Simulation summary

Calculations on the (110) Al(OH)2Br·2H2O surface (C2/c, No. 15) (top layer H, then Br) with r²SCAN+rVV10 yield an outer atoms move out from slab middle (H) of -0.56 Å.
Calculations on the Mg self-interstitial (Mg_i) in magnesite (MgCO3) (R-3c, No. 167) (in the growth that favours it most) with r²SCAN with HSE06 band edges (remark: further charges may be stable) yield a formation energy with Fermi level at valence band top (charge +2) of -1.49 eV, a formation energy with Fermi level at valence band top (charge +1) of 1.76 eV and a formation energy with Fermi level at valence band top (charge 0) of 6.56 eV.